DFT results

SnNi6Sr2 [C2/m], under uniaxial strain of -0.5% in the [100] direction
functional: MGGAC
density of states within about 0.2 eV of the Fermi level: 0.792 states/eV per atom

Pb3SiC [Ima2]
functional: vdW-DF3-opt1
density of states within about 0.2 eV of the Fermi level: 0.305 states/eV per atom

AlCu2Ti [P6_3/mmc], biaxially strained by +1.5% in the (0001) plane
functional: r²SCAN
density of states within about 0.2 eV of the Fermi level: 0.396 states/eV per atom
energy relative to the unstrained cell: 5.579 meV/atom
mean in-plane stress, positive in tension: 4.598 GPa

PtAg [Fd-3m]
functional: vdW-DF3-opt2
remark: doubtful
density of states within about 0.2 eV of the Fermi level: 0.500 states/eV per atom

AlCo5 [P-62m], pressurized to 4 GPa
functional: r²SCAN
density of states within about 0.2 eV of the Fermi level: 0.665 states/eV per atom
spin polarisation near the Fermi level: -57.33 %
largest spin moment on one atom: 1.770 μB

Ga2PtSrSi [I4mm], pressurized to 7.5 GPa
functional: HLE17
density of states within about 0.2 eV of the Fermi level: 0.357 states/eV per atom

molybdic anhydride [P6/mmm]
functional: TM
density of states within about 0.2 eV of the Fermi level: 0.173 states/eV per atom
mean Fermi velocity: 6.154 10⁵ m/s

Ni2Cu4Pt [P-1]
functional: PBEsol
density of states within about 0.2 eV of the Fermi level: 0.741 states/eV per atom